Q: What does HSE06 give for Pb4Sn2S2Te3Se [Amm2] (remark: doubtful: the cell and its end members may not have kept one structure)?
A: The enthalpy of mixing ΔH_mix from the I4/mmm end members Pb2SnSSe2 and Pb2SnSTe2 is 5.827 meV atom⁻¹.